formula; symmetry; case; method; remark; workfunction [eV]
Pb2AlHf5; I4/mcm, tetragonal; (101) surface plane, 9.8 Å thin film; HSE03; -; 3.71
YAuCuSi2; I-4m2; (100) surface, 6.1 Å film; DFT-PBEsol; -; 4.37
Sn4CoMn; I422, tetragonal; (100) surface plane, 9.6 Å thin film; hybrid DFT (HSE06); doubtful; 4.24
URuGa; P-62m; (10-10) surface, 5.8 Å film; DFT-PBEsol; -; 3.33